Simulation summary

## Pt<sub>3</sub>Cu<sub>2</sub>In (C2/m)
PBEsol results
DOS within ~0.4 eV of E<sub>F</sub>: 0.415 states/eV per atom

## NbMoO4 (I-4m2), (100) surface, 6.0 Å film
rMS-RPBEl results
DOS within ~0.2 eV of E<sub>F</sub>: 0.467 states/eV per atom